Computed values

transition-state theory on ωB97M-V//r2SCAN+rVV10 gives the ligand transfer F* + NbCl5 → Cl* + NbFCl4, which hands Cl to a top Hf atom (originally bonded to 5 F and 1 O) on F-covered amorphous HfO$_2$ (6.7 F atoms/nm²) (surface unit cell of 1.19 nm²) (remark: r2SCAN+rVV10 missed its lab check on barriers; a higher saddle may lie on the way; a lower path may exist; one patch of a glass that a learned potential made; the barrier may be largely the molecule's release from another site; the products lie above the transition state; the surface is metastable, as it has a lower form) a log10 of the rate constant of crossing the barrier in s⁻¹ (from the adsorbed state, 150 °C) of 2.7, a log10 of the rate constant of crossing the barrier in s⁻¹ (from the adsorbed state, 250 °C) of 4.6 and a log10 of the rate constant of crossing the barrier in s⁻¹ (from the adsorbed state, 350 °C) of 6.0.
scalar-relativistic ωB97M-V predicts that an isolated pair of neutral K and Sr atoms (lowest electronic state found, relative to the separate atoms) (remark: not checked against measurements) has an interaction energy (2 Å apart) of 6.713 eV, an interaction energy (2.2 Å apart) of 4.201 eV, an interaction energy (2.4 Å apart) of 2.849 eV, an interaction energy (2.6 Å apart) of 2.065 eV, an interaction energy (2.8 Å apart) of 1.453 eV and an interaction energy (3 Å apart) of 0.945 eV.
HSE06 on r2SCAN geometries predicts that an O atom (bonded to 2 In and 1 Ga at 1.84 to 2.16 Å) in amorphous InGaZnO4 of low density (5.53 g/cm³) (defect-free, quenched sample 2) (remark: such values missed their lab check; a learned potential made the glass; the sign means little, as η is near 1) has a quadrupole coupling C_Q of ¹⁷O of 4.89 MHz.
r2SCAN with HSE06 band edges gives a bromine-for-arsenic substitution in B3 aluminium arsenide (with the pure elements as reservoirs) (remark: not checked against measurements) a formation energy with Fermi level in mid gap of 1.35 eV and a most stable charge with Fermi level in mid gap of 2 e.
PBEsol on rescaled r2SCAN geometries predicts that Br at a vacancy trap site in hexagonal ruthenium [#194] (Br coordinated by 12 Ru, vacancy formation energy included, Br referenced to gas-phase Br$_2$) (remark: not checked against measurements) has a solution energy (without zero-point energy) of 3.61 eV and a solution energy (with zero-point energy from r2SCAN) of 3.61 eV.
RPBE gives SiC [P63mc] (4H polytype, in compression along [2-1-10], other stresses relaxed) a true compressive stress (at 0.8% compressive strain) of 3.69 GPa, a true compressive stress (at 2% compressive strain) of 9.53 GPa, a true compressive stress (at 4% compressive strain) of 20.0 GPa, a true compressive stress (at 6% compressive strain) of 31.7 GPa, a true compressive stress (at 8% compressive strain) of 44.4 GPa and a true compressive stress (at 10% compressive strain) of 59.0 GPa.
r2SCAN+rVV10//rev-vdW-DF2 predicts that the step in which adsorbed RhCl₃ and adsorbed Al react to give adsorbed RhCl₂ and adsorbed AlCl on Rh(111) (remark: the same calculation in rev-vdW-DF2 missed its lab check; no saddle, as the path falls straight to the products; the slab's lower magnetic state isn't used; the top lies below the separated reactants or products) has an energy of the proposed path's top above the separately adsorbed reactants of -0.03 eV.
r2SCAN+rVV10 predicts that the reaction WF6 → WF5* + F* on clean TiN(100) (1.16 nm² surface unit cell) (remark: this method missed its lab check on barriers; the path was followed in a higher electronic state) has an activation barrier (from the adsorbed state) of 0.54 eV and a transition-state energy (relative to the separated reactants) of -3.12 eV.
r2SCAN predicts that the hydrogen–carbon complex (H$_{i}$–C$_{i}$) in diamond (carbon) (defect charge -1, Cs point symmetry) has a bond length C-H (at the defect) of 1.012 Å and a net spin moment of 0 μB.
r2SCAN gives an O atom (bonded to 1 In and 3 Zn; 2.57 Å from the defect) at interstitial H (charge -1; as H on metal; nearest metals Zn at 1.9 Å, In at 2.0 Å, In at 2.2 Å, Zn at 3.2 Å and Ga at 3.3 Å) in amorphous In-Ga-Zn oxide (In:Ga:Zn = 5:1:6) (remark: not checked against measurements; a learned potential made the glass; usually not the lowest form at this charge; without the cell's charged background, about 0.2 eV higher per unit of positive charge; with the core hole its sign may differ) an initial-state O 1s binding-energy shift (relative to its element's mean in the defect-free film) of 0.05 eV and an initial-state O 1s binding-energy shift (relative to the same atom without the defect) of -0.20 eV.
r2SCAN molecular dynamics gives the recoil ejection of Cl from the surface of H-passivated Si(100)-2×1 (one H on every dimer atom) after an uptake of 2.5 HCl/nm² (T = 0 K, cell area A = 1.18 nm², E$_{recoil}$ = 4.792 eV, outward and ⊥ surface, outermost Cl bound to 1 surface Si, single trajectory) a rise of the Cl (at 10.2 fs) of 0.51 Å, a rise of the Cl (at 22.09 fs) of 1.04 Å, a rise of the Cl (at 35.26 fs) of 1.51 Å, a rise of the Cl (at 57.26 fs) of 2.03 Å, a rise of the Cl (at 118.86 fs) of 2.52 Å and a rise of the Cl (at 190.52 fs) of 3.02 Å.
rev-vdW-DF2 gives the reaction CH2C* → CH2* + C* on Mo(110) (remark: not checked against measurements) a reaction energy (each species adsorbed separately) of -0.17 eV.
r2SCAN gives an aluminum interstitial (Al$_{i}$) in tausonite (STO) a distance from the Al atom to its nearest neighbour, O (charge +3) of 1.77 Å.
r2SCAN+rVV10 predicts that a wurtzite-phase Al$_{0.67}$Sc$_{0.33}$N(0001) layer between two platinum (111) contacts held at the same potential (8 cation planes thick, ordered alloy with zigzag chains of the rarer cation, fcc Pt strained to fit the film, abrupt single-domain model, with Si in place of all the outermost cations at its top interface, polarized toward the top interface, planes counted from the interface that the polarization points away from) (remark: not checked against measurements; an electrode reconstructed) has a density of states at the Fermi level in cation plane 7 of 0.0042 per eV per cation and a density of states at the Fermi level in cation plane 8 of 0.031 per eV per cation.
r2SCAN + a Boltzmann size-effect model gives cubic Li$_2$IrIn [#216] (single-crystalline, (111) top surface, I ∥ [10$\bar{1}$], specularity parameter p = 0 at all surfaces) (remark: not checked against measurements; its bulk resistivity comes from a calculation that missed its lab check) a square-wire resistivity at 295 K (5 nm wide) of 28.4 μΩ cm, a square-wire resistivity at 295 K (10 nm wide) of 18.3 μΩ cm and a square-wire resistivity at 295 K (20 nm wide) of 12.9 μΩ cm.
binary-encounter-Bethe (BEB) theory on Hartree-Fock orbitals with an ωB97M-V threshold predicts that gaseous Al(SiMe3)Cl (name: chloro(trimethylsilyl)aluminium) (remark: not checked against measurements) has a total electron-impact ionization cross section at 50 eV of 18.2 Å², a total electron-impact ionization cross section at 70 eV of 18.7 Å², a total electron-impact ionization cross section at 100 eV of 17.6 Å², a total electron-impact ionization cross section at 200 eV of 13.4 Å², a total electron-impact ionization cross section at 500 eV of 7.56 Å² and a total electron-impact ionization cross section at 1000 eV of 4.52 Å².